Simulation summary

| formula | space group | method | shear elastic modulus [GPa] | Young's modulus E [GPa] |
|---|---|---|---|---|
| monoclinic InRbSb4 | C2, monoclinic | r²SCAN+rVV10 | 11 | 26 |
| tetragonal Ni3As | I4/mmm, tetragonal | PBEsol | 77 | 205 |
| monoclinic In10CdCo5 | P2/m, monoclinic | r2SCAN | 45 | 116 |
| rhombohedral MgBiLaSiO6 | R3, rhombohedral | r2SCAN | 88 | 222 |
| orthorhombic InZnCdOF5 | Cmm2, orthorhombic | r²SCAN+rVV10 | 28 | 77 |
| monoclinic FeMnSi2 | P2_1, monoclinic | r2SCAN | 114 | 286 |
| V2SiAs | P-6m2 | PBEsol | 65 | 173 |
| tetragonal HfLuN2 | P4/mmm, tetragonal | r2SCAN | 180 | 430 |
| tetragonal ordered Cu2Cd0.5Zn0.5O4 | I-4, tetragonal | r2SCAN | 57 | 152 |
| tetragonal Y5LaCa2Te8 | P4/mmm, tetragonal | r²SCAN+rVV10 | 31 | 79 |
| Mg2BN2Cl | R-3m | r2SCAN | 35 | 91 |
| ScOs3C | Pm-3m | r2SCAN | 182 | 454 |